Simulation summary

Task: estimate the r2SCAN+rVV10 result for an N atom (bonded to 3 C, and to Hf of the surface) of intact adsorbed NMe3 on fluorinated monoclinic HfO2(-111), with 18.3 F per nm² (coverage 0.76 per nm²) (remark: the surface is metastable, as it has a lower form; a bond of the surface opens).
Answer: bond length N-C 1.49 Å, bond length N-Hf (to the surface) 2.44 Å and height above the adsorbate-free surface's top heavy atom 0.6 Å

Task: estimate the r2SCAN+rVV10 result for an N atom (bonded to 2 C and Si, and to Mo of the surface) of intact adsorbed SiH2(NMe2)2 on bare Mo(110) (coverage 0.89 per nm²).
Answer: bond length N-C 1.47 Å, bond length N-Si 1.84 Å, bond length N-Mo (to the surface) 2.33 Å and height above the adsorbate-free surface's top heavy atom 2.4 Å

Q: What does r2SCAN+rVV10 give for an N atom (bonded to C and W, and to Si of the surface) of intact adsorbed W(NtBu)2(NMe2)2 on clean β-Si3N4(0001) slab (adsorbate coverage of 0.67 per nm²) (remark: the surface is metastable, as it has a lower form; partly dissociated, with a bond stretched by over 18%)?
A: The bond length N-C is 1.50 Å, the bond length N-W is 2.02 Å, the bond length N-Si (to the surface) is 1.73 Å and the height above the adsorbate-free surface's top heavy atom is 1.4 Å.

Task: estimate the r2SCAN+rVV10 result for an N atom (in C8H20N2Ti; bonded to 2 C and Ti; one of 2 alike) of the adsorbed product of the step O-H* + O-Ti(NEt2)3* → (O)2Ti(NEt2)2* + HNEt2 (earlier: Ti(NEt2)4 binds at O-H and loses NEt2 as HNEt2) on hydroxylated anatase TiO2 (001) facet with 4.7 singly coordinated OH groups per nm² (adsorbate coverage of 0.78 per nm²) (remark: the real surface's full reconstruction is left out; the product may have lower forms).
Answer: bond length N-C 1.46 Å, bond length N-Ti 1.88 Å and height above the adsorbate-free surface's top heavy atom 2.4 Å